| compound | symmetry | system | functional | remark | substitution energy E_sub [eV] |
|---|---|---|---|---|---|
| Al₃BSb₂As₂ | Pmm2, orthorhombic | substitutional Ge on the B site, 1 out of 4 | DFT-PBE | doubtful | -1.51 |
| HfSn3O8 | C222 | Sb substituting for Sn (site 2 of 2), 1 in 12 | r²SCAN+rVV10 | doubtful: it includes the strain energy of another functional's geometry | 2.15 |